Calculated properties

## cubic PtNiSi (110) (F-43m), slab thickness = 7.7 Å
DFT-LDA results
remark: doubtful: it includes the strain energy of another functional's geometry
E_surf: 2.1 J/m^2

## cubic Mn3Ge (111) (Pm-3m), slab thickness = 4.1 Å
DFT (PBEsol) results
E_surf: 2.0 J/m^2

## monoclinic Mg4ZnO5 (100) (C2/m), slab thickness = 17.2 Å
DFT (r2SCAN) results
E_surf: 3.3 J/m^2

## rhombohedral magnesium tin nitride (11-20) (R3m), slab thickness = 5.1 Å
DFT-LDA results
E_surf: 1.7 J/m^2

## rock-salt KCl (Fm-3m), (001) surface, 15.6 Å film
DFT (PBEsol) results
E_surf: 0.1 J/m^2
measured: surface energy 0.11 J/m² ((001) face, extrapolated to 0 K, cleavage or contact angle)

## trigonal TiMoN2 (10-10) (P-3m1), slab thickness = 7.4 Å
DFT (PBE) results
remark: doubtful: it includes the strain energy of another functional's geometry
E_surf: 2.0 J/m^2

## L11 NiCu (10-10), slab thickness = 5.7 Å
MACE-MPA-0 (machine-learned potential) results
E_surf: 1.9 J/m^2

## hexagonal cadmium sulphide (10-10) (P63mc), slab thickness = 7.3 Å
DFT (PBE) results
E_surf: 0.4 J/m^2

## rhombohedral Ga2NP (11-20) (R3m), slab thickness = 3.5 Å
MS2 results
remark: doubtful: it includes the strain energy of another functional's geometry
E_surf: 0.5 J/m^2

## trigonal MgCdS2 (11-20) (P3m1), slab thickness = 6.0 Å
DFT-LDA results
E_surf: 0.6 J/m^2

## tetragonal PtPb4 (100) (P4/nbm), slab thickness = 6.7 Å
DFT (r2SCAN) results
remark: doubtful: it includes the strain energy of another functional's geometry
E_surf: 0.3 J/m^2

## RuTeSe (Pmn21), (010) surface, 18.5 Å film
PET-MAD-S 1.6 (machine-learned potential) results
E_surf: 1.0 J/m^2

## MnSb (P63/mmc), (11-20) surface, 6.0 Å film
DFT (PBE) results
remark: doubtful: it includes the strain energy of another functional's geometry
E_surf: 0.9 J/m^2

## β-diniobium nitride (10-10), slab thickness = 18.2 Å
DFT (PBEsol) results
E_surf: 3.0 J/m^2

## hexagonal Mn3Ir (10-10) (P63/mmc), slab thickness = 4.5 Å
DFT (PBEsol) results
remark: doubtful: it includes the strain energy of another functional's geometry
E_surf: 3.2 J/m^2

## alpha-iron (111), slab thickness = 7.2 Å
DFT (PBE) results
remark: doubtful: it includes the strain energy of another functional's geometry
E_surf: 3.0 J/m^2
measured: Fe (Im-3m): mean surface energy 2.1 J/m² (generally measured just below the melting point)